Computed values

* P, substitutional Zn atom in a sheet, substituted fraction x = 1/32: DFT-r2SCAN total magnetization of the cell 1 μ_B, maximum local spin moment 0.093 μ_B